Computed values

Task: estimate the DFT-PBE result for rhombohedral MgSc [R-3m].
Answer: heat of formation 0.02 eV per atom